Calculated properties

[DFT-HSE06] 3C-SiC [F-43m], interstitial N, net spin 0 μB at charge +1 and 1 μB at charge 0 (remark: the spin is unsure; such energies were too low in their lab check): vertical emission energy if radiative (electron capture at charge +1) = 0.61 eV, vertical photoionization energy (electron release from charge 0) = 1.54 eV, vertical emission energy if radiative (hole capture at charge 0) = 0.68 eV, vertical photoionization energy (hole release from charge +1) = 1.62 eV
[DFT-r2SCAN] HfZrO4 [Pc], Ge on Hf's site, net spin 0 μB at charge 0 and 1 μB at charge -1 (remark: one charge is never the lowest (negative U); the host also self-traps holes; such energies were too low in their lab check): vertical emission energy if radiative (hole capture at charge -1) = 1.70 eV